Calculated properties

formula; symmetry; case; theory; remark; result
Zn5In2S8; I-4m2, #119; temperature: 300 K; DFT (r2SCAN); -; "frequency at which the normalised accumulated lattice thermal conductivity for 100 nm crystallites reaches 50% 52 cm⁻¹; frequency at which the normalised accumulated lattice thermal conductivity for 100 nm crystallites reaches 90% 91 cm⁻¹"
BaP8; P-1; -; r2SCAN + spin-orbit coupling; The undoped crystal's own electrons and holes change the coefficient by 10 μV/K or more up to 10¹⁸ per cm³ at 900 K, and the second set's often at heavier doping and lower temperature too. Those values hang on the gap, and on giving electrons and holes the same relaxation time. r2SCAN usually makes a gap too narrow. HSE06 gives these bands a gap of 1.44 eV; "undoped electrical conductivity over relaxation time along the best-conducting direction at 600 K 0.00058 ×10¹⁸ per Ω m s; undoped electrical conductivity over relaxation time along the best-conducting direction at 900 K 0.026 ×10¹⁸ per Ω m s; second-largest principal value of intrinsic σ/τ at 600 K 0.00042 ×10¹⁸ per Ω m s; second-largest principal value of intrinsic σ/τ at 900 K 0.020 ×10¹⁸ per Ω m s; relaxation-time-normalized conductivity at 600 K (undoped, third-highest principal value) 0.00030 ×10¹⁸ per Ω m s; relaxation-time-normalized conductivity at 900 K (undoped, third-highest principal value) 0.014 ×10¹⁸ per Ω m s"
Sr4RuO6; R-3c; -; DFT (r2SCAN); -; "percentage change in lattice constant a for a volume change of 1% 0.38; linear strain along c (%) per 1% increase in volume 0.25"
P2Se; P2_1/m, #11; temperature: 300 K; r2SCAN+rVV10; -; "grain-interior phonon thermal conductivity parallel to a at 100 nm grain size 3.0 W m-1 K-1; κ_L along b in a single 100 nm grain 14 W m-1 K-1; lattice thermal conductivity along the c axis within a single 100 nm grain 0.90 W m-1 K-1"